An O atom (bonded to 1 Ga and 3 Zn; 3.16 Å from the defect) at an O vacancy holding one H (charge -1; as H on metal; the missing O was bonded to 1 Ga and 3 Zn; nearest metals Zn at 1.8 Å, Zn at 1.9 Å, Ga at 2.3 Å, Zn at 2.4 Å and Zn at 3.3 Å) in Ga-Zn-O in the amorphous phase (Ga:Zn at. ratio 1:2) was studied in HSE06 on r2SCAN geometries (remark: such values missed their lab check; a learned potential made the glass; metals trap two of the electrons, and in HSE06 such forms are almost never as stable as charge +1; includes a lasting rearrangement of the glass), where its quadrupole coupling C_Q of ¹⁷O equals -3.75 MHz.
Within LAK on r2SCAN geometries, an O atom (bonded to 2 In and 2 Zn; 2.75 Å from the defect) at an O vacancy (charge +2; the missing O was bonded to 4 In; nearest metals In at 2.3 Å, In at 2.4 Å, In at 2.4 Å, Zn at 2.8 Å and In at 3.3 Å) in amorphous 1:1:2 indium-gallium-zinc oxide (remark: such values missed their lab check; a learned potential made the glass; includes a lasting rearrangement of the glass) is found to have a quadrupole coupling C_Q of ¹⁷O of 2.65 MHz.
Within r²SCAN, an O atom (bonded to 3 In; 3.99 Å from the defect) at an O vacancy holding one H (charge +1; as H on metal; the missing O was bonded to 4 In; nearest metals In at 2.0 Å, In at 2.1 Å, In at 2.2 Å, In at 2.9 Å and In at 3.5 Å) in non-crystalline In$_2$O$_3$ (remark: such values missed their lab check; a learned potential made the glass) is found to have a quadrupole coupling C_Q of ¹⁷O of 4.76 MHz and a field-gradient asymmetry η of 0.78.
Within r²SCAN, an O atom (bonded to 1 In, 1 Ga and 1 Zn; 3.23 Å from the defect) at an O vacancy holding one H (charge -1; as H on metal; the missing O was bonded to 3 In and 1 Zn; nearest metals Zn at 1.7 Å, In at 1.9 Å, In at 2.0 Å, In at 2.4 Å and Ga at 3.7 Å) in amorphous 2:1:1 indium-gallium-zinc oxide (remark: such values missed their lab check; a learned potential made the glass; it may ionize in a larger cell; metals trap two of the electrons, and in HSE06 such forms are almost never as stable as charge +1) is found to have a quadrupole coupling C_Q of ¹⁷O of 5.26 MHz and a field-gradient asymmetry η of 0.40.
An O atom (bonded to 2 In and 2 Zn; 3.86 Å from the defect) at interstitial H (charge -1; as a hydroxyl; nearest metals Zn at 2.3 Å, Zn at 2.4 Å, Zn at 2.4 Å, In at 2.7 Å and Zn at 2.8 Å) in In-Zn-O in the amorphous phase (In:Zn at. ratio 1:3) was studied in HSE06 on r2SCAN geometries (remark: such values missed their lab check; a learned potential made the glass; it may ionize in a larger cell; metals trap two of the electrons, and in HSE06 such forms are almost never as stable as charge +1; includes a lasting rearrangement of the glass), where its quadrupole coupling C_Q of ¹⁷O equals 3.03 MHz.
Within r²SCAN, an O atom (bonded to 4 Zn at 1.88 to 2.02 Å) in Ga-Zn-O in the amorphous phase (Ga:Zn at. ratio 1:1) (defect-free, quenched sample 5) (remark: such values missed their lab check; a learned potential made the glass) is found to have a quadrupole coupling C_Q of ¹⁷O of 3.48 MHz and a field-gradient asymmetry η of 0.28.
An O atom (bonded to 1 In and 2 Ga at 1.85 to 2.07 Å) in In-Ga-O in the amorphous phase (In:Ga at. ratio 1:5) (defect-free, quenched sample 7) was studied in HSE06 on r2SCAN geometries (remark: such values missed their lab check; a learned potential made the glass), where its quadrupole coupling C_Q of ¹⁷O equals 6.58 MHz.
Within r²SCAN, an O atom (bonded to 2 Ga and 1 Zn; to 3 Ga without the defect; 3.63 Å from the defect) at interstitial H (charge -1; as a hydroxyl; nearest metals Ga at 2.4 Å, Zn at 2.5 Å, Ga at 2.7 Å, Zn at 2.8 Å and Ga at 2.9 Å) in amorphous Ga-Zn oxide (Ga:Zn = 2:1) (remark: such values missed their lab check; a learned potential made the glass; metals trap two of the electrons; includes a lasting rearrangement of the glass) is found to have a quadrupole coupling C_Q of ¹⁷O of 3.33 MHz and a field-gradient asymmetry η of 0.33.
Within HSE06 on r2SCAN geometries, an O atom (bonded to 3 Ga; 3.73 Å from the defect) at interstitial H (charge +1; as a hydroxyl; nearest metals Ga at 2.4 Å, Ga at 2.4 Å, Zn at 2.4 Å, Ga at 2.8 Å and Zn at 3.1 Å) in amorphous 1:4:1 indium-gallium-zinc oxide (remark: such values missed their lab check; a learned potential made the glass; the sign means little, as η is near 1) is found to have a quadrupole coupling C_Q of ¹⁷O of 3.37 MHz.
An O atom (bonded to 1 In and 2 Ga at 1.85 to 2.18 Å) in In-Ga-O in the amorphous phase (In:Ga at. ratio 2:1) (defect-free, quenched sample 8) was studied in r²SCAN (remark: such values missed their lab check; a learned potential made the glass), where its quadrupole coupling C_Q of ¹⁷O equals 6.91 MHz and its field-gradient asymmetry η equals 0.19.
An O atom (bonded to 1 In and 2 Ga; 3.41 Å from the defect) at an O vacancy (charge 0; the missing O was bonded to 2 In and 1 Ga; nearest metals In at 1.6 Å, Ga at 1.8 Å, In at 2.7 Å, Ga at 3.0 Å and Ga at 3.3 Å) in In-Ga-O in the amorphous phase (In:Ga at. ratio 1:2) was studied in r²SCAN (remark: such values missed their lab check; a learned potential made the glass), where its quadrupole coupling C_Q of ¹⁷O equals 4.70 MHz and its field-gradient asymmetry η equals 0.38.
Within r²SCAN, an O atom (bonded to 4 In; 3.69 Å from the defect) at an O vacancy (charge +2; the missing O was bonded to 2 In and 1 Ga; nearest metals In at 2.0 Å, Ga at 2.1 Å, In at 2.7 Å, Zn at 3.1 Å and Ga at 3.1 Å) in amorphous In-Ga-Zn oxide (In:Ga:Zn = 4:1:1) (remark: such values missed their lab check; a learned potential made the glass) is found to have a quadrupole coupling C_Q of ¹⁷O of 3.03 MHz and a field-gradient asymmetry η of 0.48.
An O atom (bonded to 2 Ga and 1 Zn; 3.13 Å from the defect) at an O vacancy (charge 0; the missing O was bonded to 2 Ga and 1 Zn; nearest metals Ga at 1.7 Å, Ga at 1.7 Å, Zn at 2.8 Å, Ga at 3.2 Å and Ga at 3.3 Å) in amorphous 1:3:2 indium-gallium-zinc oxide was studied in LAK on r2SCAN geometries (remark: such values missed their lab check; a learned potential made the glass), where its quadrupole coupling C_Q of ¹⁷O equals 4.37 MHz.
An O atom (bonded to 3 In and 1 Zn at 2.08 to 2.19 Å) in amorphous 1:2:1 indium-gallium-zinc oxide (defect-free, quenched sample 7) was studied in r²SCAN (remark: such values missed their lab check; a learned potential made the glass), where its quadrupole coupling C_Q of ¹⁷O equals 4.49 MHz and its field-gradient asymmetry η equals 0.27.
An O atom (bonded to 1 In and 3 Zn; 3.10 Å from the defect) at an O vacancy holding one H (charge +1; as H on metal; the missing O was bonded to 1 In and 3 Zn; nearest metals Zn at 2.1 Å, Zn at 2.2 Å, Zn at 2.4 Å, In at 2.4 Å and Zn at 3.1 Å) in In-Zn-O in the amorphous phase (In:Zn at. ratio 1:5) was studied in HSE06 on r2SCAN geometries (remark: such values missed their lab check; a learned potential made the glass), where its quadrupole coupling C_Q of ¹⁷O equals -3.23 MHz.
Within HSE06 on r2SCAN geometries, an O atom (bonded to 2 Ga at 1.77 to 1.79 Å) in In-Ga-O in the amorphous phase (In:Ga at. ratio 1:1) (defect-free, quenched sample 8) (remark: such values missed their lab check; a learned potential made the glass) is found to have a quadrupole coupling C_Q of ¹⁷O of -5.71 MHz.
Within r²SCAN, an O atom (bonded to 2 In, 1 Ga and 1 Zn; 2.50 Å from the defect) at an O vacancy (charge +2; the missing O was bonded to 1 In, 1 Ga and 2 Zn; nearest metals Zn at 2.2 Å, Zn at 2.4 Å, Ga at 2.5 Å, In at 2.6 Å and Ga at 3.5 Å) in non-crystalline InGaZnO$_4$ (remark: such values missed their lab check; a learned potential made the glass) is found to have a quadrupole coupling C_Q of ¹⁷O of 3.55 MHz and a field-gradient asymmetry η of 0.58.
An O atom (bonded to 3 Ga; 2.61 Å from the defect) at an O vacancy holding one H (charge -1; as H on metal; the missing O was bonded to 3 Ga; nearest metals Ga at 1.7 Å, Ga at 1.7 Å, Ga at 2.0 Å, Ga at 3.3 Å and Ga at 3.3 Å) in amorphous Ga2O3 was studied in r²SCAN (remark: such values missed their lab check; a learned potential made the glass; metals trap two of the electrons), where its quadrupole coupling C_Q of ¹⁷O equals -4.86 MHz and its field-gradient asymmetry η equals 0.79.
Within LAK on r2SCAN geometries, an O atom (bonded to 2 In and 1 Ga; 3.08 Å from the defect) at an O vacancy (charge +2; the missing O was bonded to 1 In and 3 Zn; nearest metals Zn at 1.8 Å, Zn at 2.0 Å, Zn at 2.2 Å, In at 2.4 Å and Ga at 3.5 Å) in amorphous In-Ga-Zn oxide (In:Ga:Zn = 1:1:4) (remark: such values missed their lab check; a learned potential made the glass) is found to have a quadrupole coupling C_Q of ¹⁷O of 3.91 MHz.
An O atom (bonded to 4 Zn at 1.94 to 2.11 Å) in Ga-Zn-O in the amorphous phase (Ga:Zn at. ratio 1:5) (defect-free, quenched sample 7) was studied in HSE06 on r2SCAN geometries (remark: such values missed their lab check; a learned potential made the glass; the sign means little, as η is near 1), where its quadrupole coupling C_Q of ¹⁷O equals 2.04 MHz.
Within LAK on r2SCAN geometries, an O atom (bonded to 3 Ga; 3.53 Å from the defect) at an O vacancy with one H 4.0 Å away (charge +1; as H on metal; the missing O was bonded to 3 Ga; the metals nearest to the vacant site are Ga at 1.7 Å, Ga at 2.1 Å, Ga at 2.4 Å, Ga at 3.0 Å and Ga at 3.4 Å) in Ga-Zn-O in the amorphous phase (Ga:Zn at. ratio 5:1) (remark: such values missed their lab check; a learned potential made the glass; includes a lasting rearrangement of the glass) is found to have a quadrupole coupling C_Q of ¹⁷O of 5.45 MHz.
Within LAK on r2SCAN geometries, an O atom (neighbours Zn at 1.98 Å (which has 4 O), Zn at 1.99 Å (4 O), Zn at 2.00 Å (4 O), In at 2.08 Å (5 O); 2.38 Å from the defect) at an O vacancy (charge +2; the missing O was bonded to 2 In and 2 Zn; nearest metals In at 2.4 Å, Zn at 2.5 Å, Zn at 2.7 Å, In at 2.8 Å and Zn at 2.9 Å) in In-Zn-O in the amorphous phase (In:Zn at. ratio 1:2) (remark: such values missed their lab check; a learned potential made the glass; includes a lasting rearrangement of the glass) is found to have a quadrupole coupling C_Q of ¹⁷O of -3.21 MHz and a field-gradient asymmetry η of 0.51.
Within r²SCAN, an O atom (bonded to 3 In at 2.03 to 2.08 Å) in amorphous In-Zn oxide (In:Zn = 5:1) (defect-free, quenched sample 3) (remark: such values missed their lab check; a learned potential made the glass) is found to have a quadrupole coupling C_Q of ¹⁷O of 5.42 MHz and a field-gradient asymmetry η of 0.44.
An O atom (bonded to 2 In, 1 Ga and 1 Zn at 2.01 to 2.19 Å) in amorphous 3:2:1 indium-gallium-zinc oxide (defect-free, quenched sample 5) was studied in HSE06 on r2SCAN geometries (remark: such values missed their lab check; a learned potential made the glass), where its quadrupole coupling C_Q of ¹⁷O equals -2.88 MHz.